Computed values

Task: estimate the r²SCAN result for Al5Sb3Se3 in Pmm2 (+0.8% uniaxial strain along [010]).
Answer: electron band mass 0.25 m_0

Q: What does r²SCAN give for LaAuO2 in Pnnm?
A: The electron band mass is 0.42 m_0.

Q: What does GLLB-SC give for PbMoO4 in I41/a (at 16 GPa)?
A: The electron band mass is 1.16 m_0.

Q: What does r²SCAN+D3(BJ) give for C4H9NO4Se in Pc (remark: doubtful)?
A: The electron band mass is 2.72 m_0.

Q: What does HLE16 give for ordered KCd0.5Zn0.5F3 in Fm-3m?
A: The electron band mass is 0.59 m_0.

Q: What does SOGGA give for RaAs2O6 in P-31m (+0.8% uniaxial strain along [1-100])?
A: The electron band mass is 0.40 m_0.

Task: estimate the r²SCAN result for AlIn5P4Sb2 in Cm.
Answer: electron band mass 0.07 m_0

Q: What does r²SCAN give for KAg3ZrSe2S2 in Cmm2?
A: The electron band mass is 0.30 m_0.